DFT results

Task: estimate the transition-state theory on r2SCAN+rVV10 result for the reaction C2H5O* → C2H4O + H* at a full inhibitor layer of ethanol (bound by EtOH → C2H5O* + ½ H2; 6.7 per nm²) on clean TiN(100) surface (1.78 nm² supercell) (remark: this method missed its lab check on layers' densities and losses; a structure isn't fully relaxed; an approximate top, which may be no true saddle; the reference surface relaxed to a lower form; the saddle may be that of another motion; with estimated vibrations).
Answer: base-10 logarithm of the forward frequency factor in s⁻¹ at 250 °C 13.5 and base-10 logarithm of the forward rate constant in s⁻¹ at 250 °C -13.9